With r²SCAN, we obtain for a tetragonal NbTi₄C₄(001) slab (#87) (NbTi4C4-terminated, with NbTi4C4 beneath) an average surface stress (fxx + fyy)/2 (positive in tension) of 3.8 N/m. With r²SCAN, we obtain for an orthorhombic MnZrP(100) slab (#62) (Zr-terminated, with Mn beneath) an average surface stress (fxx + fyy)/2 (positive in tension) of 0.6 N/m. With r²SCAN+rVV10, we obtain for an orthorhombic PdTl₂Se₂(110) slab (#55) (Tl-terminated, with Se beneath) an average surface stress (fxx + fyy)/2 (positive in tension) of 0.6 N/m. With r²SCAN, we obtain for an orthorhombic Mn₂Sc(001) slab (#63) (terminated by half a layer of Mn, with Sc beneath) an average surface stress (fxx + fyy)/2 (positive in tension) of 0.6 N/m. Calculations on a B2 RuV(110) slab (RuV-terminated, with RuV beneath) with r²SCAN yield an average surface stress (fxx + fyy)/2 (positive in tension) of 3.2 N/m. Calculations on a PbFCl-type NdSF(001) slab (S-terminated, with Nd beneath) with r²SCAN (remark: 4f levels left out) yield an average surface stress (fxx + fyy)/2 (positive in tension) of 2.9 N/m. Calculations on a cubic CaSr₂Ba(111) slab (#225) (terminated by half a layer of Ba, with Sr beneath) with r²SCAN yield an average surface stress (fxx + fyy)/2 (positive in tension) of 0.3 N/m. Calculations on a trigonal Bi₂Se(011̄2) slab (#164) (Bi-terminated, with Bi and Se beneath) with r²SCAN+rVV10 yield an average surface stress (fxx + fyy)/2 (positive in tension) of 0.4 N/m. Calculations on an orthorhombic MoSr₂O₄(010) slab (#61) (O-terminated, with Sr beneath) with r²SCAN+U yield an average surface stress (fxx + fyy)/2 (positive in tension) of 1.5 N/m. With r²SCAN, we obtain for a tetragonal Ni₄Y₃B₄C₃(103) slab (#139) (terminated by half a layer of Y, with Y and Ni beneath) an average surface stress (fxx + fyy)/2 (positive in tension) of 0.7 N/m. Calculations on a tetragonal Fe₂LaSi₂(103) slab (#139) (Fe-terminated, with Si beneath) with r²SCAN yield an average surface stress (fxx + fyy)/2 (positive in tension) of -0.4 N/m. Calculations on a hexagonal AlFe₃Sc₂(0001) slab (#194) (terminated by half a layer of Al, with Sc beneath) with r²SCAN yield an average surface stress (fxx + fyy)/2 (positive in tension) of 2.8 N/m. Calculations on a trigonal Ti₃O(112̄2) slab (#163) (terminated by 3 Ti, with 2 O beneath) with r²SCAN yield an average surface stress (fxx + fyy)/2 (positive in tension) of 2.2 N/m. Calculations on a cubic Ga₆CoLa₂(111) slab (#225) (terminated by 3 Ga, with La beneath) with r²SCAN yield an average surface stress (fxx + fyy)/2 (positive in tension) of 0.5 N/m. Calculations on an orthorhombic Al₄Tb(001) slab (#74) (terminated by half a layer of Al, with TbAl beneath) with r²SCAN yield an average surface stress (fxx + fyy)/2 (positive in tension) of 0.0 N/m. With r²SCAN, we obtain for an orthorhombic NiCu₂F₅(001) slab (#63) (Cu-terminated, with F beneath) an average surface stress (fxx + fyy)/2 (positive in tension) of 0.4 N/m.